DFT results

compound, space group, method, result
Ca2TaNbN4, P2/m, r²SCAN, C_abs/V of a small sphere in water (400–700 nm) 15 μm²/μm³; C_abs/V of a small sphere in water (700–1350 nm) 20 μm²/μm³
C28H38Cl2Cu2N2P2PtS2, P-1, r2SCAN+rVV10, "Cu 3d electron count per atom (filled states) 9.6; copper 3d band centre (filled states only, valence band top at zero) -1.36 eV; C 2p electron count per atom (filled states) 3.0; carbon 2p band centre (filled states only, valence band top at zero) -5.47 eV; P 3p electron count per atom (filled states) 2.4; phosphorus 3p band centre (filled states only, valence band top at zero) -4.49 eV"
AgZn3Al3, P63/m, r²SCAN, mean atomic volume 16 Å3/atom
Ga9Ni2Sr3, Immm, r²SCAN, formation energy from the elements -0.4 eV/atom
SnRuY2, P4/mmm, r²SCAN, avg. Bader charge (Y) 1.50 e; avg. Bader charge (Ru) -1.88 e; avg. Bader charge (Sn) -1.11 e
Al2Ga4Sr3, C2/m, r²SCAN, lightness in the CIE L*a*b* color space 80; a* -2; yellowness (b*) 0.00; CIELAB chroma C* 2
V3Cr2Ru, P4/mmm, r2SCAN + spin-orbit coupling, anisotropy constant K 0.099 MJ/m³; magnetic anisotropy energy (MAE) 0.0095 meV per magnetic atom; spin magnetization 0.09 T
Cs2CaP2O6, R-3m, r²SCAN, hole effective mass mh* in the (001) plane 2.8 m_0; effective mass of holes in the c direction 0.91 m_0
Y5AsTe4, I4/mmm, r2SCAN+rVV10, bulk resistivity times mean free path along the axis where the product is largest 97.6 ×10⁻¹⁶ Ω m²
ZrInCuTe3, Pnma, r2SCAN+rVV10, mean Bader atomic volume of copper 15.0 Å^3; mean Bader atomic volume of indium 27.0 Å^3; mean Bader atomic volume of zirconium 15.1 Å^3; mean Bader atomic volume of tellurium 36.9 Å^3
Ir2La2Si2B, C2/m, r²SCAN, real part of the dielectric function at 633 nm 7.4; absorptive part ε2 of the complex permittivity for 633 nm light 14
Cr3P2O8, P-1, r2SCAN+U, bulk/shear modulus ratio 1.73; longitudinal acoustic velocity 5.87 km s⁻¹; transverse speed of sound 3.35 km s⁻¹; average acoustic velocity 3.72 km s⁻¹; Debye temperature TD 486 K; glass limit of κ_lat 1.3 W/m·K